Relaxed structures from a DFT study of these cases:
- a layer of atomic O on the Mo/Si-terminated tetragonal MoSi2(110) surface; 9.3 O atoms/nm²
- subsurface interstitial O under the Mo/Si-terminated tetragonal MoSi2(110) surface
- inward diffusion of O at the Mo/Si-terminated tetragonal MoSi2(110) surface
- outward diffusion of O at the Mo/Si-terminated tetragonal MoSi2(110) surface
- the transition state for diffusion of O into the Mo/Si-terminated tetragonal MoSi2(110) surface

They can include metastable forms, forms that only their symmetry keeps from distorting, and reference structures, such as a clean host or a free molecule. Many lattices were held, and may come from another functional. Learned potentials proposed many of the starting structures, and made any amorphous part.

A slab (18 Mo, 5 O and 36 Si atoms), relaxed in rev-vdW-DF2 with the first 18 atoms held:
59
Lattice="7.8727 0 0 -3.9298 6.8142 0 0 0 24.9" pbc="T T F"
Si -0.647 1.121 5.5
Mo 1.969 1.136 5.5
Si 4.585 1.15 5.5
Mo -1.965 3.407 5.5
Si 0.651 3.421 5.5
Si 3.292 3.393 5.5
Si -3.283 5.693 5.5
Si -0.642 5.664 5.5
Mo 1.974 5.678 5.5
Mo 0 0 7.773
Si 2.616 0.014 7.773
Si -1.318 2.286 7.773
Si 1.322 2.257 7.773
Mo 3.938 2.271 7.773
Si -2.612 4.529 7.773
Mo 0.004 4.543 7.773
Si 2.62 4.557 7.773
Si 1.327 6.8 7.773
Si -0.648 1.124 10.049
Mo 1.969 1.134 10.041
Si 4.587 1.145 10.047
Mo -1.965 3.408 10.04
Si 3.288 3.397 10.045
Si -3.279 5.688 10.044
Si -0.644 5.669 10.048
Mo 1.973 5.679 10.041
Si 0.652 3.419 10.05
Si 2.623 0.005 12.331
Si -1.319 2.288 12.319
Si 1.324 2.259 12.32
Mo 3.938 2.271 12.303
Mo 0.009 4.544 12.311
Si 5.254 4.537 12.322
Si 2.622 4.553 12.323
Mo -3.929 6.812 12.308
Si 1.323 6.799 12.329
Si 7.196 1.109 14.547
Mo 1.97 1.119 14.589
Si 4.585 1.137 14.573
Si 0.648 3.396 14.574
Si 3.272 3.411 14.582
Mo 5.886 3.41 14.571
Si -0.649 5.648 14.638
Si -3.281 5.69 14.623
Mo 1.942 5.669 14.621
Mo 0.085 0.097 16.71
Mo 4.069 2.343 16.678
Mo 0.094 4.458 16.739
Si -1.147 2.261 16.809
Si 1.473 2.279 16.852
Si 2.829 4.459 17.044
Si 1.586 6.704 17.022
Si -1.291 6.756 16.964
Si -2.433 4.464 17.074
O 4.09 0.507 17.776
O 1.601 0.928 18.032
O 1.596 5.243 18.038
O 4.137 5.168 18.008
O 5.661 2.979 18.065

A slab (18 Mo, 5 O and 36 Si atoms), relaxed in rev-vdW-DF2 with the first 18 atoms held:
59
Lattice="7.8727 0 0 -3.9298 6.8142 0 0 0 24.9" pbc="T T F"
Si -0.647 1.121 5.5
Mo 1.969 1.136 5.5
Si 4.585 1.15 5.5
Mo -1.965 3.407 5.5
Si 0.651 3.421 5.5
Si 3.292 3.393 5.5
Si -3.283 5.693 5.5
Si -0.642 5.664 5.5
Mo 1.974 5.678 5.5
Mo 0 0 7.773
Si 2.616 0.014 7.773
Si -1.318 2.286 7.773
Si 1.322 2.257 7.773
Mo 3.938 2.271 7.773
Si -2.612 4.529 7.773
Mo 0.004 4.543 7.773
Si 2.62 4.557 7.773
Si 1.327 6.8 7.773
Si -0.649 1.124 10.049
Mo 1.967 1.137 10.042
Si 4.587 1.148 10.049
Mo -1.965 3.408 10.042
Si 0.653 3.416 10.043
Si 3.289 3.397 10.045
Si -0.644 5.667 10.046
Mo 1.975 5.676 10.044
Si 4.591 5.688 10.044
Si 2.617 0.013 12.312
Si 1.321 2.266 12.326
Mo 3.938 2.267 12.308
Si 6.553 2.286 12.32
Mo 0.004 4.544 12.309
Si 2.626 4.546 12.336
Si 5.253 4.536 12.323
Si 1.327 6.794 12.319
Mo 3.941 6.813 12.312
Si 4.632 1.138 14.545
Si -0.647 5.688 14.541
Si -0.624 1.147 14.567
Mo 1.988 1.16 14.594
Mo -1.968 3.429 14.591
Si 0.657 3.425 14.609
Si 3.304 3.394 14.644
Mo 2.012 5.656 14.629
Si 4.586 5.688 14.621
Mo 7.797 0.024 16.718
Mo 3.886 2.082 16.706
Mo -0.137 4.552 16.679
Si -1.386 6.702 16.832
Si 1.16 6.746 16.841
Si 6.415 2.191 16.861
Si 1.257 2.062 17.021
Si 5.238 4.542 16.988
Si 2.591 4.655 17.182
O 1.403 3.585 17.825
O 3.926 3.874 17.943
O -1.46 3.546 18.007
O 2.422 1.194 18.071
O 2.294 6.092 18.089

A slab (18 Mo, 5 O and 36 Si atoms), relaxed in rev-vdW-DF2 with the first 18 atoms held:
59
Lattice="7.8727 0 0 -3.9298 6.8142 0 0 0 24.9" pbc="T T F"
Si -0.647 1.121 5.5
Mo 1.969 1.136 5.5
Si 4.585 1.15 5.5
Mo -1.965 3.407 5.5
Si 0.651 3.421 5.5
Si 3.292 3.393 5.5
Si -3.283 5.693 5.5
Si -0.642 5.664 5.5
Mo 1.974 5.678 5.5
Mo 0 0 7.773
Si 2.616 0.014 7.773
Si -1.318 2.286 7.773
Si 1.322 2.257 7.773
Mo 3.938 2.271 7.773
Si -2.612 4.529 7.773
Mo 0.004 4.543 7.773
Si 2.62 4.557 7.773
Si 1.327 6.8 7.773
Si -0.65 1.128 10.05
Mo 1.969 1.139 10.041
Si 4.587 1.145 10.042
Si 0.652 3.416 10.047
Si 3.289 3.397 10.045
Mo 5.908 3.405 10.041
Mo 1.972 5.68 10.038
Si -3.281 5.692 10.051
Si -0.645 5.666 10.055
Mo 0.001 0.002 12.308
Si 2.611 0.016 12.326
Si -1.312 2.279 12.347
Si 1.311 2.269 12.332
Mo 3.942 2.272 12.299
Mo -0.003 4.54 12.309
Si 5.262 4.524 12.323
Si 2.621 4.555 12.311
Si 1.325 6.808 12.315
Si 3.273 3.406 14.54
Si -0.626 5.698 14.548
Si -0.641 1.117 14.646
Mo 1.966 1.142 14.585
Si 4.6 1.14 14.581
Mo -1.923 3.39 14.646
Si -3.267 5.666 14.553
Mo 1.984 5.683 14.552
Si 0.664 3.416 14.693
Mo 3.853 2.27 16.653
Mo -0.068 4.644 16.729
Mo 3.88 6.65 16.713
Si -1.406 6.765 16.837
Si 2.692 4.498 16.876
Si 5.188 4.549 16.865
Si 1.36 6.672 16.956
Si -1.289 2.472 17.195
Si 1.464 2.321 17.288
O 5.366 1.419 17.807
O 0.027 1.63 17.93
O 2.57 1.228 18.093
O 1.535 3.869 18.076
O -1.654 3.872 18.153

A slab (18 Mo, 5 O and 36 Si atoms), relaxed in rev-vdW-DF2 with the first 18 atoms held:
59
Lattice="7.8727 0 0 -3.9298 6.8142 0 0 0 24.9" pbc="T T F"
Si -0.647 1.121 5.5
Mo 1.969 1.136 5.5
Si 4.585 1.15 5.5
Mo -1.965 3.407 5.5
Si 0.651 3.421 5.5
Si 3.292 3.393 5.5
Si -3.283 5.693 5.5
Si -0.642 5.664 5.5
Mo 1.974 5.678 5.5
Mo 0 0 7.773
Si 2.616 0.014 7.773
Si -1.318 2.286 7.773
Si 1.322 2.257 7.773
Mo 3.938 2.271 7.773
Si -2.612 4.529 7.773
Mo 0.004 4.543 7.773
Si 2.62 4.557 7.773
Si 1.327 6.8 7.773
Si -0.649 1.128 10.046
Mo 1.966 1.135 10.036
Si 4.586 1.146 10.049
Si 0.653 3.417 10.048
Si 3.29 3.393 10.047
Mo 5.907 3.404 10.037
Si -0.644 5.666 10.05
Mo 1.978 5.679 10.038
Si -3.281 5.691 10.051
Mo 0.01 0.015 12.317
Si 2.611 0.02 12.313
Si -1.314 2.28 12.325
Si 1.316 2.266 12.345
Mo 3.925 2.258 12.305
Mo 0.003 4.542 12.302
Si 2.628 4.544 12.306
Si 5.259 4.524 12.329
Si 1.326 6.807 12.318
Mo -1.957 3.447 14.526
Si -0.622 5.717 14.535
Mo 1.984 5.65 14.517
Si 7.21 1.124 14.649
Si 4.63 1.179 14.63
Si 0.62 3.434 14.641
Si 3.307 3.376 14.613
Si 4.595 5.668 14.558
Mo 1.974 1.198 14.693
Mo -0.038 4.667 16.735
Mo 3.859 6.635 16.714
Si 2.749 4.5 16.76
Si -1.395 6.679 16.812
Si 1.374 6.711 16.75
Mo 4.099 2.178 16.924
Si -2.572 4.483 16.862
Si 1.383 2.054 17.146
O 1.601 3.646 17.778
O -0.075 1.662 17.998
Si 6.26 2.33 17.98
O 2.527 1.147 18.059
O -1.345 3.971 18.246
O 4.988 1.84 18.846

A slab (18 Mo, 5 O and 36 Si atoms), relaxed in rev-vdW-DF2 with the first 18 atoms held:
59
Lattice="7.8727 0 0 -3.9298 6.8142 0 0 0 24.9" pbc="T T F"
Si -0.647 1.121 5.5
Mo 1.969 1.136 5.5
Si 4.585 1.15 5.5
Mo -1.965 3.407 5.5
Si 0.651 3.421 5.5
Si 3.292 3.393 5.5
Si -3.283 5.693 5.5
Si -0.642 5.664 5.5
Mo 1.974 5.678 5.5
Mo 0 0 7.773
Si 2.616 0.014 7.773
Si -1.318 2.286 7.773
Si 1.322 2.257 7.773
Mo 3.938 2.271 7.773
Si -2.612 4.529 7.773
Mo 0.004 4.543 7.773
Si 2.62 4.557 7.773
Si 1.327 6.8 7.773
Si -0.648 1.127 10.048
Mo 1.968 1.137 10.044
Si 4.588 1.146 10.038
Mo -1.965 3.407 10.044
Si 0.652 3.416 10.048
Si 3.289 3.397 10.036
Mo 1.974 5.678 10.036
Si -3.28 5.692 10.052
Si -0.645 5.665 10.054
Si 2.607 0.021 12.33
Mo 7.868 0.003 12.319
Si -1.309 2.287 12.337
Si 1.312 2.262 12.343
Mo 3.938 2.272 12.293
Si -2.608 4.524 12.33
Mo 0.007 4.544 12.317
Si 2.624 4.548 12.294
Si 1.327 6.803 12.298
Si 4.601 1.181 14.517
Si -0.671 5.672 14.549
Si -0.633 1.133 14.644
Mo 1.962 1.135 14.602
Mo -1.952 3.418 14.606
Si 3.284 3.374 14.569
Mo 1.992 5.662 14.552
Si 4.586 5.685 14.579
Si 0.649 3.396 14.694
Si 1.099 6.726 16.581
Mo 4.012 2.261 16.706
Si 2.725 4.533 16.785
Mo -0.037 4.637 16.757
Mo 3.875 6.763 16.795
Si 2.573 0.008 16.921
Si -2.573 4.68 16.885
Si 1.656 2.337 17.449
Si -1.243 2.593 17.363
O 5.785 1.064 17.588
O 0.179 1.667 17.99
O 5.198 3.414 18.136
O 1.616 3.943 18.078
O 2.67 1.195 18.263

A slab (18 Mo, 5 O and 36 Si atoms), relaxed in rev-vdW-DF2 with the first 18 atoms held:
59
Lattice="7.8727 0 0 -3.9298 6.8142 0 0 0 24.9" pbc="T T F"
Si -0.647 1.121 5.5
Mo 1.969 1.136 5.5
Si 4.585 1.15 5.5
Mo -1.965 3.407 5.5
Si 0.651 3.421 5.5
Si 3.292 3.393 5.5
Si -3.283 5.693 5.5
Si -0.642 5.664 5.5
Mo 1.974 5.678 5.5
Mo 0 0 7.773
Si 2.616 0.014 7.773
Si -1.318 2.286 7.773
Si 1.322 2.257 7.773
Mo 3.938 2.271 7.773
Si -2.612 4.529 7.773
Mo 0.004 4.543 7.773
Si 2.62 4.557 7.773
Si 1.327 6.8 7.773
Mo 1.969 1.138 10.035
Mo -1.963 3.408 10.036
Si 0.652 3.415 10.047
Si 3.291 3.397 10.048
Mo 1.971 5.677 10.036
Si 4.588 1.147 10.053
Si 7.222 1.127 10.051
Si -3.282 5.69 10.055
Si -0.645 5.667 10.052
Si 2.612 0.013 12.327
Si -1.314 2.278 12.34
Si 1.314 2.267 12.323
Mo 3.948 2.276 12.301
Si -2.612 4.529 12.327
Mo 0 4.53 12.31
Si 2.622 4.543 12.322
Si 1.325 6.799 12.321
Mo 3.935 6.811 12.301
Mo 1.984 1.116 14.515
Si 4.602 1.147 14.585
Mo -1.946 3.409 14.621
Si 3.255 3.368 14.633
Si -0.637 5.706 14.561
Mo 1.985 5.664 14.555
Si 4.578 5.682 14.566
Si -0.627 1.132 14.653
Si 0.66 3.416 14.656
Mo 3.88 2.218 16.745
Mo -0.15 4.641 16.746
Si 2.439 0.045 16.837
Mo 3.811 6.722 16.752
Si 1.257 6.771 16.794
Si 2.62 4.52 16.888
Si 5.144 4.567 16.852
Si 6.362 2.3 17.028
O -0.115 1.728 17.88
O 1.447 3.861 18.007
O 2.493 1.401 18.092
O -1.668 3.787 18.065
Si 1.231 2.334 18.8
O 1.085 2.33 20.325

A slab (18 Mo, 5 O and 36 Si atoms), relaxed in rev-vdW-DF2 with the first 18 atoms held:
59
Lattice="7.8727 0 0 -3.9298 6.8142 0 0 0 24.9" pbc="T T F"
Si -0.647 1.121 5.5
Mo 1.969 1.136 5.5
Si 4.585 1.15 5.5
Mo -1.965 3.407 5.5
Si 0.651 3.421 5.5
Si 3.292 3.393 5.5
Si -3.283 5.693 5.5
Si -0.642 5.664 5.5
Mo 1.974 5.678 5.5
Mo 0 0 7.773
Si 2.616 0.014 7.773
Si -1.318 2.286 7.773
Si 1.322 2.257 7.773
Mo 3.938 2.271 7.773
Si -2.612 4.529 7.773
Mo 0.004 4.543 7.773
Si 2.62 4.557 7.773
Si 1.327 6.8 7.773
Si -0.649 1.126 10.043
Mo 1.968 1.137 10.04
Si 0.656 3.417 10.05
Mo 5.905 3.404 10.038
Si -3.28 5.687 10.045
Si -0.644 5.671 10.043
Mo 1.979 5.679 10.04
Si 4.586 1.147 10.054
Si 3.29 3.393 10.053
Mo 0.01 0.008 12.306
Si 2.612 0.016 12.321
Si -1.318 2.29 12.305
Si 1.322 2.26 12.341
Mo 3.924 2.257 12.326
Si -2.613 4.534 12.331
Si 2.631 4.544 12.321
Mo 0.006 4.556 12.289
Si 1.328 6.805 12.328
Mo -1.944 3.461 14.512
Mo 1.993 5.653 14.539
Si 7.182 1.096 14.553
Si 4.647 1.18 14.643
Si 0.614 3.471 14.551
Si -0.613 5.717 14.564
Si 4.581 5.659 14.585
Mo 1.975 1.172 14.692
Si 3.299 3.377 14.692
O 0.836 2.101 16.444
Mo 3.892 6.766 16.729
Mo 4.119 2.201 16.84
Mo -0.011 4.584 16.752
Si 1.34 6.722 16.804
Si -2.568 4.513 16.879
Si -1.249 6.755 16.903
Si 2.757 4.5 17.015
Si 1.267 2.233 18.038
O 2.555 1.229 18.278
Si 6.106 2.327 18.25
O 1.557 3.862 18.279
O -1.406 3.995 18.271
O -0.196 1.669 18.669

A slab (18 Mo, 5 O and 36 Si atoms), relaxed in rev-vdW-DF2 with the first 18 atoms held:
59
Lattice="7.8727 0 0 -3.9298 6.8142 0 0 0 24.9" pbc="T T F"
Si -0.647 1.121 5.5
Mo 1.969 1.136 5.5
Si 4.585 1.15 5.5
Mo -1.965 3.407 5.5
Si 0.651 3.421 5.5
Si 3.292 3.393 5.5
Si -3.283 5.693 5.5
Si -0.642 5.664 5.5
Mo 1.974 5.678 5.5
Mo 0 0 7.773
Si 2.616 0.014 7.773
Si -1.318 2.286 7.773
Si 1.322 2.257 7.773
Mo 3.938 2.271 7.773
Si -2.612 4.529 7.773
Mo 0.004 4.543 7.773
Si 2.62 4.557 7.773
Si 1.327 6.8 7.773
Mo 1.968 1.136 10.036
Si 4.589 1.145 10.048
Mo -1.963 3.406 10.037
Si 3.29 3.397 10.044
Mo 1.973 5.677 10.034
Si -0.649 1.127 10.05
Si 0.652 3.416 10.052
Si -3.28 5.688 10.055
Si -0.645 5.665 10.05
Si 2.619 0.005 12.319
Si -1.312 2.277 12.338
Si 1.312 2.268 12.335
Mo 3.941 2.269 12.293
Si -2.611 4.532 12.336
Mo -0.001 4.541 12.314
Si 2.62 4.549 12.309
Si 1.322 6.797 12.319
Mo 3.942 6.809 12.305
Mo 1.973 1.164 14.497
Si 4.618 1.128 14.551
Mo -1.966 3.418 14.594
Si 0.635 3.43 14.646
Si 3.259 3.408 14.572
Si -3.274 5.681 14.587
Si -0.659 5.714 14.634
Mo 1.979 5.681 14.558
Si -0.628 1.133 14.66
Mo 3.962 2.217 16.638
O 1.899 1.193 16.742
Mo -0.14 4.66 16.832
Mo 3.832 6.677 16.78
Si 1.347 6.772 16.804
Si 2.67 4.486 16.861
Si 5.188 4.51 16.889
Si 6.453 2.275 17.101
Si -0.912 6.794 17.727
O -1.615 3.702 18.135
O 1.53 3.708 18.107
O -0.157 1.575 18.242
Si 1.423 2.063 18.159
O 2.52 1.146 19.002

A slab (18 Mo, 5 O and 36 Si atoms), relaxed in rev-vdW-DF2 with the first 18 atoms held:
59
Lattice="7.8727 0 0 -3.9298 6.8142 0 0 0 24.9" pbc="T T F"
Si -0.647 1.121 5.5
Mo 1.969 1.136 5.5
Si 4.585 1.15 5.5
Mo -1.965 3.407 5.5
Si 0.651 3.421 5.5
Si 3.292 3.393 5.5
Si -3.283 5.693 5.5
Si -0.642 5.664 5.5
Mo 1.974 5.678 5.5
Mo 0 0 7.773
Si 2.616 0.014 7.773
Si -1.318 2.286 7.773
Si 1.322 2.257 7.773
Mo 3.938 2.271 7.773
Si -2.612 4.529 7.773
Mo 0.004 4.543 7.773
Si 2.62 4.557 7.773
Si 1.327 6.8 7.773
Mo 1.966 1.134 10.042
Si 4.591 1.144 10.044
Si 0.652 3.415 10.048
Si 3.291 3.394 10.043
Mo 5.907 3.404 10.044
Si -0.646 5.667 10.036
Mo 1.979 5.68 10.041
Si -0.647 1.125 10.051
Si -3.283 5.692 10.053
Mo 0.01 0.008 12.333
Si 2.623 0.004 12.299
Si 1.325 2.249 12.341
Mo 3.925 2.257 12.303
Si 6.558 2.275 12.329
Si 5.255 4.536 12.328
Mo 0.007 4.554 12.293
Si 2.619 4.559 12.301
Si 1.325 6.802 12.339
Si 3.32 3.429 14.53
Mo 5.886 3.431 14.518
Si 0.599 3.454 14.508
Si 4.629 1.153 14.596
Si -0.676 5.673 14.586
Mo 1.961 5.662 14.591
Si 4.579 5.684 14.631
Mo 1.935 1.138 14.685
Si 7.222 1.126 14.711
O 1.715 2.331 16.428
Mo 3.847 2.234 16.647
Mo 0.021 4.507 16.722
Mo 3.893 6.695 16.828
Si 1.335 6.783 16.85
Si 5.288 4.393 16.896
Si -1.3 6.62 17.014
Si 2.712 4.609 17.084
Si -1.101 2.246 17.261
Si 1.486 2.215 18.1
O 5.379 2.908 18.052
O 2.732 1.141 18.355
O 1.633 3.849 18.397
O 0.038 1.541 18.503

A slab (18 Mo, 5 O and 36 Si atoms), relaxed in rev-vdW-DF2 with the first 18 atoms held:
59
Lattice="7.8727 0 0 -3.9298 6.8142 0 0 0 24.9" pbc="T T F"
Si -0.647 1.121 5.5
Mo 1.969 1.136 5.5
Si 4.585 1.15 5.5
Mo -1.965 3.407 5.5
Si 0.651 3.421 5.5
Si 3.292 3.393 5.5
Si -3.283 5.693 5.5
Si -0.642 5.664 5.5
Mo 1.974 5.678 5.5
Mo 0 0 7.773
Si 2.616 0.014 7.773
Si -1.318 2.286 7.773
Si 1.322 2.257 7.773
Mo 3.938 2.271 7.773
Si -2.612 4.529 7.773
Mo 0.004 4.543 7.773
Si 2.62 4.557 7.773
Si 1.327 6.8 7.773
Si -0.647 1.125 10.05
Mo 1.969 1.137 10.046
Si 4.59 1.146 10.042
Si 0.651 3.415 10.047
Si 3.292 3.395 10.039
Mo 5.906 3.402 10.047
Si -0.646 5.666 10.035
Mo 1.977 5.679 10.043
Si -3.282 5.692 10.052
Mo 0.011 0.005 12.326
Si 2.618 0.004 12.297
Si 1.319 2.254 12.339
Mo 3.928 2.262 12.312
Si 6.558 2.278 12.34
Si 5.257 4.533 12.333
Mo -0.007 4.55 12.298
Si 2.62 4.553 12.294
Si 1.325 6.803 12.324
Si 3.32 3.426 14.548
Si 0.614 3.476 14.528
Mo 1.97 5.67 14.537
Si 4.609 1.144 14.576
Mo -1.954 3.419 14.596
Si -0.647 5.7 14.591
Si 4.575 5.68 14.613
Mo 1.93 1.146 14.681
Si 7.214 1.116 14.699
O 1.514 2.37 16.403
Mo 3.786 2.183 16.648
Mo -0.038 4.545 16.749
Si 1.257 6.738 16.797
Mo 3.812 6.652 16.786
Si 5.074 4.414 16.921
Si -1.412 6.614 16.99
Si 2.571 4.575 17.082
Si 6.31 2.145 17.187
O -1.585 3.72 18.044
Si 1.314 2.204 18.058
O 2.576 1.162 18.338
O -0.194 1.578 18.29
O 1.527 3.809 18.438

A slab (18 Mo, 5 O and 36 Si atoms), relaxed in rev-vdW-DF2 with the first 18 atoms held:
59
Lattice="7.8727 0 0 -3.9298 6.8142 0 0 0 24.9" pbc="T T F"
Si -0.647 1.121 5.5
Mo 1.969 1.136 5.5
Si 4.585 1.15 5.5
Mo -1.965 3.407 5.5
Si 0.651 3.421 5.5
Si 3.292 3.393 5.5
Si -3.283 5.693 5.5
Si -0.642 5.664 5.5
Mo 1.974 5.678 5.5
Mo 0 0 7.773
Si 2.616 0.014 7.773
Si -1.318 2.286 7.773
Si 1.322 2.257 7.773
Mo 3.938 2.271 7.773
Si -2.612 4.529 7.773
Mo 0.004 4.543 7.773
Si 2.62 4.557 7.773
Si 1.327 6.8 7.773
Si -0.65 1.128 10.047
Mo 1.969 1.135 10.031
Mo -1.963 3.409 10.029
Si -3.281 5.691 10.05
Mo 1.973 5.678 10.034
Si 4.587 1.146 10.057
Si 0.655 3.417 10.054
Si 3.29 3.395 10.05
Si -0.643 5.668 10.053
Si 2.621 0.015 12.338
Mo 7.867 0.008 12.297
Si 1.321 2.265 12.331
Mo 3.943 2.271 12.297
Si 6.554 2.281 12.326
Si -2.613 4.535 12.309
Mo 0.01 4.538 12.308
Si 2.625 4.542 12.327
Si 1.33 6.8 12.332
Mo 2.013 1.113 14.54
Mo 5.868 3.436 14.522
Si 4.582 5.68 14.535
Si -0.645 1.161 14.614
Si 4.634 1.173 14.61
Mo 1.985 5.637 14.575
Si -0.647 5.682 14.593
Si 0.622 3.399 14.65
Si 3.237 3.352 14.67
Mo 7.808 0.042 16.726
Si -2.529 4.68 16.74
Si 1.288 6.74 16.733
Mo -0.046 4.566 16.777
Si 2.584 0.127 16.868
Mo 4.326 2.316 16.887
Si 2.89 4.548 16.903
O 0.083 2.301 17.33
O 2.645 1.511 18.194
O 1.711 4.068 18.169
Si 1.338 2.465 18.472
Si 6.894 1.506 18.625
O 5.504 2.359 18.607
O 0.3 2.093 19.694

A slab (18 Mo, 5 O and 36 Si atoms), relaxed in rev-vdW-DF2 with the first 18 atoms held:
59
Lattice="7.8727 0 0 -3.9298 6.8142 0 0 0 24.9" pbc="T T F"
Si -0.647 1.121 5.5
Mo 1.969 1.136 5.5
Si 4.585 1.15 5.5
Mo -1.965 3.407 5.5
Si 0.651 3.421 5.5
Si 3.292 3.393 5.5
Si -3.283 5.693 5.5
Si -0.642 5.664 5.5
Mo 1.974 5.678 5.5
Mo 0 0 7.773
Si 2.616 0.014 7.773
Si -1.318 2.286 7.773
Si 1.322 2.257 7.773
Mo 3.938 2.271 7.773
Si -2.612 4.529 7.773
Mo 0.004 4.543 7.773
Si 2.62 4.557 7.773
Si 1.327 6.8 7.773
Mo 1.981 1.14 10.036
Si 7.223 1.119 10.035
Mo 5.909 3.403 10.03
Si -0.645 5.671 10.044
Mo 1.967 5.67 10.028
Si 4.588 1.146 10.062
Si 0.66 3.411 10.058
Si 3.292 3.39 10.051
Si -3.278 5.687 10.063
Mo 3.955 6.775 12.23
Si 2.603 0.013 12.346
Mo 3.925 2.253 12.343
Si 6.551 2.283 12.275
Mo 0.026 4.546 12.3
Si 2.639 4.546 12.314
Si -2.617 4.553 12.328
Si 1.332 6.8 12.325
Si 1.272 2.225 12.365
Si 0.76 3.517 14.526
Mo 5.854 3.488 14.502
Mo 1.978 1.129 14.622
O 6.416 1.257 14.584
Si -3.294 5.737 14.623
Si -0.66 5.682 14.568
Mo 2.04 5.756 14.601
Si 4.577 1.161 14.655
Si 3.286 3.379 14.681
Si -0.269 1.731 15.707
Mo -0.082 4.446 16.705
Mo 4.014 2.185 16.82
Si 5.249 4.43 16.888
Si 1.308 6.573 16.93
Si -1.315 6.688 16.931
Si 2.61 4.324 17
Mo 3.93 6.562 17.018
Si 6.306 2.148 17.842
Si 1.185 1.791 17.964
O 1.393 3.474 18.041
O -1.495 3.851 18.218
O 2.7 1.151 18.333
O -0.263 1.524 18.839

A slab (18 Mo, 5 O and 36 Si atoms), relaxed in rev-vdW-DF2 with the first 18 atoms held:
59
Lattice="7.8727 0 0 -3.9298 6.8142 0 0 0 24.9" pbc="T T F"
Si -0.647 1.121 5.5
Mo 1.969 1.136 5.5
Si 4.585 1.15 5.5
Mo -1.965 3.407 5.5
Si 0.651 3.421 5.5
Si 3.292 3.393 5.5
Si -3.283 5.693 5.5
Si -0.642 5.664 5.5
Mo 1.974 5.678 5.5
Mo 0 0 7.773
Si 2.616 0.014 7.773
Si -1.318 2.286 7.773
Si 1.322 2.257 7.773
Mo 3.938 2.271 7.773
Si -2.612 4.529 7.773
Mo 0.004 4.543 7.773
Si 2.62 4.557 7.773
Si 1.327 6.8 7.773
Mo 1.963 1.14 10.033
Si 4.594 1.147 10.034
Mo -1.961 3.413 10.039
Si 3.286 3.406 10.032
Si -0.64 5.649 10.027
Mo 1.972 5.678 10.04
Si -0.643 1.124 10.063
Si 0.655 3.399 10.058
Si 4.582 5.698 10.062
Si 2.651 0.001 12.232
Mo 3.974 2.318 12.229
Si 6.537 2.266 12.339
Mo 0.004 4.49 12.293
Si 2.608 4.53 12.317
Si -2.615 4.574 12.34
Si 1.3 6.791 12.318
Mo 7.851 0.006 12.357
Si 1.33 2.217 12.438
O 2.949 0.112 14.083
Si 4.529 1.104 14.536
Si 3.158 3.323 14.559
Mo 5.736 3.385 14.633
Si -0.66 5.354 14.601
Mo 1.89 5.6 14.602
Si 7.02 1.095 14.714
Si 0.54 3.353 14.709
Si 4.404 5.652 14.654
Mo 1.577 1.237 15.061
Mo 3.717 2.132 16.659
Mo -0.326 4.541 16.789
Mo 3.635 6.624 16.842
Si 2.545 4.432 16.928
Si 5.007 4.508 16.908
Si 1.1 6.715 16.864
Si 6.28 2.19 17.039
Si -1.569 6.659 17.153
Si 1.192 2.138 17.445
O 1.323 3.768 18.011
O -0.294 1.622 18.114
O -2.01 3.548 18.116
O 2.405 1.241 18.286

A slab (18 Mo, 5 O and 36 Si atoms), relaxed in rev-vdW-DF2 with the first 18 atoms held:
59
Lattice="7.8727 0 0 -3.9298 6.8142 0 0 0 24.9" pbc="T T F"
Si -0.647 1.121 5.5
Mo 1.969 1.136 5.5
Si 4.585 1.15 5.5
Mo -1.965 3.407 5.5
Si 0.651 3.421 5.5
Si 3.292 3.393 5.5
Si -3.283 5.693 5.5
Si -0.642 5.664 5.5
Mo 1.974 5.678 5.5
Mo 0 0 7.773
Si 2.616 0.014 7.773
Si -1.318 2.286 7.773
Si 1.322 2.257 7.773
Mo 3.938 2.271 7.773
Si -2.612 4.529 7.773
Mo 0.004 4.543 7.773
Si 2.62 4.557 7.773
Si 1.327 6.8 7.773
Si -0.656 1.14 10.038
Si 4.584 1.148 10.049
Mo -1.962 3.401 10.031
Si -0.642 5.647 10.023
Si -3.278 5.69 10.036
Mo 1.97 5.67 10.036
Mo 1.976 1.134 10.067
Si 0.658 3.424 10.063
Si 3.286 3.394 10.053
Mo 7.797 0.025 12.203
Si -1.182 6.804 12.239
Mo 3.918 2.257 12.347
Si 5.25 4.452 12.266
Mo 0.018 4.593 12.346
Si 2.644 4.566 12.342
Si 5.306 0.024 12.356
Si -1.277 2.297 12.363
Si 1.311 2.332 12.354
O -2.407 6.781 13.552
Si 4.705 1.197 14.613
Mo -1.876 3.517 14.6
Mo 2.132 5.757 14.59
Si -0.582 1.25 14.732
Si 0.728 3.491 14.691
Si 3.375 3.473 14.651
Si -3.198 5.616 14.676
Si -0.41 5.744 14.719
Mo 2.116 1.382 14.968
Mo 4.084 2.265 16.748
Mo -3.858 6.751 16.743
Mo 0.044 4.617 16.813
Si 5.408 0.002 16.899
Si 2.868 4.586 16.939
Si -2.523 4.586 16.969
Si -1.24 6.735 17.036
Si -1.236 2.316 17.097
Si 1.544 2.204 17.406
O 1.699 3.822 18.013
O 0.074 1.693 18.112
O 2.75 1.272 18.233
O -1.54 3.732 18.172
